Formula; Symmetry; Functional; Remark; Result; measured
omeiite (OsAs₂); Pnnm; LAK; -; computed Eg 0.92 eV; optical gap = 0.9 eV (300 K, direct)
alpha-Sb₅O₇I; -; DFT-PBEsol; it relaxed far from the starting structure; "unit cell dimension a 6.728 Å; cell parameter along the b axis 12.604 Å; lattice angle β 121.26 °"; -